Computed values

Task: estimate the HSE06 on r2SCAN geometries result for a Zn atom (bonded to 4 O at 1.91 to 2.03 Å) in low-density amorphous InGaZnO<sub>4</sub> (4.75 g/cm³) (pristine, quenched model 7) (remark: such values missed their lab check; a learned potential made the glass).
Answer: ⁶⁷Zn NMR quadrupolar coupling parameter C_Q 31.1 MHz